First-principles data

When Sn4P5N3 (space group R3) is calculated with r2SCAN meta-GGA, the density of states within about 0.4 eV of the Fermi energy is 0.184 states/eV per atom.

We ran HISS on the point defect In_Ga in GaSrSi (space group P-6m2) (1 in every 8 substituted) and found that its density of states within about 0.4 eV of the Fermi energy is 0.290 states/eV per atom.

When the point defect Y_i (q = 0) in Al2ZnCuY (space group I4mm) (25-atom simulation cell) is calculated with DFT (PBEsol) (remark: doubtful: the average over energy may be far from the value at the Fermi level itself, and can even change the other way), the density of states within about 0.4 eV of the Fermi energy is 0.385 states/eV per atom.

When AlPt3 (space group Pm-3m) is calculated with r²SCAN+SOC, the density of states within about 0.4 eV of the Fermi energy is 0.562 states/eV per atom.

We ran DFT (PBEsol) on Ag2CuNi4Co5 (space group Cm) and found that its density of states within about 0.4 eV of the Fermi energy is 1.081 states/eV per atom, its spin polarization ratio near the Fermi energy is -66.17 % and its maximum spin magnetic moment on a single atom is 1.738 μ_B.

We ran HSEsol on Nb substituting for Hf in 1T-HfTe2 (space group P-3m1) (1 in 9) and found that its density of states within about 0.4 eV of the Fermi energy is 0.245 states/eV per atom.

We ran HSE06 hybrid DFT on Hf2CoNiSi2Ge2 (space group Pm) and found that its density of states within about 0.4 eV of the Fermi energy is 0.300 states/eV per atom and its enthalpy of mixing ΔH_mix from the Pm end members Hf2CoNiSi4 and Hf2CoNiGe4 is 11.65 meV per atom.

We ran vdW-DF-cx on B substituting for C (next to 4 W) in W2TiSiC4 (space group P3m1) (1 in 16) (remark: doubtful: the average over energy may be far from the value at the Fermi level itself, and can even change the other way) and found that its density of states within about 0.4 eV of the Fermi energy is 0.400 states/eV per atom.

When Nb12TaSb3 (space group Pmmm) is calculated with HSE03 (remark: doubtful: the average over energy may be far from the value at the Fermi level itself, and can even change the other way), the density of states within about 0.4 eV of the Fermi energy is 0.606 states/eV per atom.

We ran r2SCAN meta-GGA on Ba substituting for La in LaRhP (space group I41md) (1 in 10) and found that its density of states within about 0.4 eV of the Fermi energy is 0.552 states/eV per atom.

We ran r2SCAN meta-GGA on the point defect Ag_Pt (next to 1 Mg and 11 Pt) in Pt8Mg (space group I4/mmm) (1 in every 24 substituted) and found that its density of states within about 0.4 eV of the Fermi energy is 0.930 states/eV per atom.

When the point defect Na_Nb in NbS (space group P3m1) (1 in every 18 substituted) is calculated with SCAN+rVV10, the density of states within about 0.4 eV of the Fermi energy is 0.550 states/eV per atom.

When the point defect Ni_Pd in Ga4Ag2PdBa (space group R-3m) (1 in every 4 substituted) is calculated with r2SCAN meta-GGA, the density of states within about 0.4 eV of the Fermi energy is 0.383 states/eV per atom.

We ran DFT (PBEsol) on Co4TiZr7 (space group P1) (intermediate pair) and found that its density of states within about 0.4 eV of the Fermi energy is 1.195 states/eV per atom and its pair binding energy (negative = bound) is -0.035 eV.

We ran r²SCAN+D3(BJ)-ATM on Pt12TaY3 (space group P4/mmm) and found that its density of states within about 0.4 eV of the Fermi energy is 0.444 states/eV per atom.

When the point defect Al_Sc (q = 0) (site 1 of 4) in Al2ZrSc9 (space group P4/mmm) (24-atom simulation cell) is calculated with HSE06 hybrid DFT, the density of states within about 0.4 eV of the Fermi energy is 0.912 states/eV per atom.

When ScHfZr6 (space group Amm2) is calculated with v2-sregTM, the density of states within about 0.4 eV of the Fermi energy is 0.974 states/eV per atom.

We ran HSE06 hybrid DFT on SrCaPd6Ga (space group Cm) and found that its density of states within about 0.4 eV of the Fermi energy is 0.251 states/eV per atom and its enthalpy of mixing ΔH_mix from the C2/m end members Ca2Pd6Ga and Sr2Pd6Ga is 2.971 meV per atom.

When the point defect Al_In (site 1 of 3) in GaIn3P2Sb2 (space group Pm) (1 in every 12 substituted) is calculated with r2SCAN meta-GGA, the density of states within about 0.4 eV of the Fermi energy is 0.082 states/eV per atom.

When NbHfN2 (space group Pbcm) is calculated with r²SCAN+SOC, the density of states within about 0.4 eV of the Fermi energy is 0.293 states/eV per atom.

We ran rev-vdW-DF2 on 4H-NbSe2 (space group P-6m2) and found that its density of states within about 0.4 eV of the Fermi energy is 0.744 states/eV per atom.

We ran DFT (PBEsol) on Cu3SrO4 (space group Cmmm) and found that its density of states within about 0.4 eV of the Fermi energy is 0.331 states/eV per atom, its spin polarization ratio near the Fermi energy is 4.95 % and its maximum spin magnetic moment on a single atom is 0.185 μ_B.

When Te substituting for Cu (site 1 of 2) in famatinite Cu3SbS4 (space group I-42m) (1 in 12) is calculated with DFT (PBEsol), the density of states within about 0.4 eV of the Fermi energy is 0.378 states/eV per atom.

When V5Se4 (space group I4/m) is calculated with r²SCAN+D3(BJ), the density of states within about 0.4 eV of the Fermi energy is 0.682 states/eV per atom.

When Lu substituting for Sc (site 1 of 3) in Sc5SiS5 (space group C2/m) (1 in 20) is calculated with DFT (PBEsol), the density of states within about 0.4 eV of the Fermi energy is 0.214 states/eV per atom.

When MnCuSeTe (space group Cm) is calculated with r2SCAN meta-GGA, the density of states within about 0.4 eV of the Fermi energy is 0.470 states/eV per atom and the maximum spin magnetic moment on a single atom is 4.161 μ_B.

We ran N12 on the point defect Sc_Zr in Zr2YN3 (space group P-3m1) (1 in every 8 substituted) and found that its density of states within about 0.4 eV of the Fermi energy is 0.263 states/eV per atom.

When CoNiCu3Al5 (space group P4mm) is calculated with r²SCAN+rVV10, the density of states within about 0.4 eV of the Fermi energy is 0.202 states/eV per atom, the spin polarization ratio near the Fermi energy is 8.82 % and the maximum spin magnetic moment on a single atom is 0.862 μ_B.

We ran DFT (PBEsol) on a neutral Ta vacancy in Ca3ZrTa3N8 (space group R-3m) (30-atom cell) and found that its density of states within about 0.4 eV of the Fermi energy is 0.316 states/eV per atom.

We ran optB88-vdW on Y4Zn3Al (space group Pmmm) and found that its density of states within about 0.4 eV of the Fermi energy is 0.824 states/eV per atom.

We ran r²SCAN+rVV10 on the point defect Sb_P (6-fold site) in alpha-WP2 (1 in every 24 substituted) and found that its density of states within about 0.4 eV of the Fermi energy is 0.310 states/eV per atom.

We ran DFT (PBEsol) on the point defect Cd_Mg in Zn2IrMg (space group I-4m2) (1 in every 9 substituted) and found that its density of states within about 0.4 eV of the Fermi energy is 0.361 states/eV per atom.